Q: What does DFT (r2SCAN) give for MgZnGa [#38]?
A: The interband ε2 (3 eV) is 15 and the interband ε2 (5 eV) is 2.9.